monoclinic Al3GaN3As (Pm, No. 6); GGA-PBEsol; near-Fermi-level density of states (DOS, window half-width ≈ 0.4 eV) 0.073 states/eV per atom
NiZrGe half-Heusler; PBE0; longitudinal wave speed cL in a polycrystal 6.106 km s⁻¹; shear sound speed (polycrystalline) 3.526 km s⁻¹; Debye characteristic temperature from elastic data 456.8 K
rhombohedral ZrSc8N6 (R-3, No. 148), neutral antisite zirconium on the scandium sublattice (3-fold site), 30-atom cell; GGA-PBEsol; near-Fermi-level density of states (DOS, window half-width ≈ 0.4 eV) 0.366 states/eV per atom
tetragonal tungsten digermanide (WGe2) (I4/mmm, No. 139), chromium-for-germanium substitution, 1 in 18; SevenNet-l3i5 (machine-learned potential); substitutional energy 0.80 eV
trigonal Cd2MgSe3(10-10) surface (P-3m1, No. 164), 10.3 Å film; HSE; conduction band minimum below the vacuum level 4.23 eV
rhombohedral AgSb2Te4 (R-3m, No. 166); MACE-MPA-0 (machine-learned potential) (remark: doubtful: it includes the strain energy of another functional's geometry); E_form -0.13 eV/atom
monoclinic Al4Ni2NbTa (Cm, No. 8), zirconium-for-tantalum substitution, 1 in 4; GGA-PBEsol; near-Fermi-level density of states (DOS, window half-width ≈ 0.4 eV) 0.654 states/eV per atom
monoclinic Pd2AsTe(010) surface (P21/c, No. 14), 6.4 Å film; GGA-PBEsol; surface energy 0.74 J/m²
KLiAgVO4 (I-4); TASK (remark: doubtful); directionally averaged hole effective mass (harmonic mean) 4.596 mₑ
calcium metagermanate perovskite (Pnma, No. 62), zinc-for-germanium substitution, 1 in 8; r2SCAN+D3(BJ)-ATM; substitutional energy 4.45 eV
monoclinic In2Ag2GeO6 (C2/m, No. 12), neutral indium monovacancy, 33-atom cell; GGA-PBEsol (remark: doubtful: the moment doesn't fit the electron count, so bands are partly filled on this k-mesh); computed largest energy gap near the Fermi level 1.022 eV; computed HOMO-LUMO energy gap ΔEHL 0.000 eV
Ba3Sr2In4 (P-3m1), (10-11) surface, 18.4 Å film; r²SCAN; average nearest-neighbor distance ⟨dNN⟩ 3.368 Å; film thickness t from the outermost nuclear positions 18.85 Å; min. internuclear distance 2.893 Å